First-principles data

Compound	Space group	System	Method	Result
CuPdSr<sub>2</sub>As<sub>4</sub>(0 1 0) surface	#38	11.0 Å film	r2SCAN meta-GGA	mean NN distance 2.650 Å; vertical distance between the film's topmost and bottommost nuclei 9.250 Å; shortest interatomic distance 2.389 Å
PtPd2Au	R-3m	(11-20) surface, 11.1 Å film	r2SCAN meta-GGA	mean NN distance 2.707 Å; vertical distance between the film's topmost and bottommost nuclei 10.00 Å; shortest interatomic distance 2.582 Å
Sn<sub>2</sub>CuLi<sub>2</sub>	-	slab model of the (001) surface, about 10 Å thick, with In for the outermost Li	DFT (PBEsol)	mean NN distance 2.656 Å; out-of-plane distance between the outermost atoms 8.382 Å; nearest-neighbor distance between a substituted site and the rest of the film 2.847 Å
K2AgVS4	Fddd	(010) surface, 6.4 Å film	HSE06 hybrid DFT	mean NN distance 2.422 Å; vertical distance between the film's topmost and bottommost nuclei 5.083 Å; shortest interatomic distance 2.127 Å
AlGa<sub>2</sub>AsSe<sub>3</sub>(0 1 0) surface	#8	9.7 Å film	HSE06 hybrid DFT	mean NN distance 2.360 Å; vertical distance between the film's topmost and bottommost nuclei 9.697 Å; shortest interatomic distance 2.309 Å
SrAu2AgZn2	P-3m1	(11-20) surface, 8.9 Å film	r2SCAN meta-GGA	mean NN distance 2.722 Å; vertical distance between the film's topmost and bottommost nuclei 6.644 Å; shortest interatomic distance 2.563 Å
AgTiZr(1 0 0) surface	#107	9.3 Å film	r2SCAN meta-GGA	mean NN distance 2.830 Å; vertical distance between the film's topmost and bottommost nuclei 8.033 Å; shortest interatomic distance 2.749 Å
RhIrW(0 1 0) surface	#11	10.8 Å film	r2SCAN meta-GGA	mean NN distance 2.623 Å; vertical distance between the film's topmost and bottommost nuclei 8.646 Å; shortest interatomic distance 2.588 Å
Ta2Al	-	(101) film, about 10 Å thick, with Co for the outermost Al	DFT (PBEsol)	mean NN distance 2.550 Å; out-of-plane distance between the outermost atoms 8.186 Å; nearest-neighbor distance between a substituted site and the rest of the film 2.463 Å
Sr<sub>2</sub>Sb(1 0 0) surface	#139	12.4 Å film	r2SCAN meta-GGA	mean NN distance 3.376 Å; vertical distance between the film's topmost and bottommost nuclei 11.08 Å; shortest interatomic distance 3.180 Å
scheelite-type YVO4	I41/a	(101) surface, 9.1 Å film	HSE06 hybrid DFT	mean NN distance 1.786 Å; vertical distance between the film's topmost and bottommost nuclei 8.166 Å; shortest interatomic distance 1.659 Å
Pt<sub>5</sub>MoV<sub>4</sub>(1 1 0) surface	#123	3.8 Å film	r2SCAN meta-GGA	mean NN distance 2.510 Å; vertical distance between the film's topmost and bottommost nuclei 1.842 Å; shortest interatomic distance 2.440 Å
AlIn<sub>2</sub>PAs<sub>2</sub>(10-10) surface	#164	13.4 Å film	r2SCAN meta-GGA	mean NN distance 2.585 Å; vertical distance between the film's topmost and bottommost nuclei 13.55 Å; shortest interatomic distance 2.434 Å
PdPtSe<sub>4</sub>	#12	free-standing 2D crystal, 1 layer	r2SCAN+D3(BJ)	mean NN distance 2.503 Å; out-of-plane distance between the outermost atoms 2.662 Å; lattice constant a 3.678 Å; b 6.367 Å
Fe2Co2Al7	C2/m	(010) surface, 11.1 Å film	r2SCAN meta-GGA	mean NN distance 2.390 Å; vertical distance between the film's topmost and bottommost nuclei 10.22 Å; shortest interatomic distance 2.324 Å
praseodymium tetraboride(1 0 0) surface	#127	3.6 Å film	DFT (PBEsol)	mean NN distance 1.828 Å; vertical distance between the film's topmost and bottommost nuclei 2.545 Å; shortest interatomic distance 1.536 Å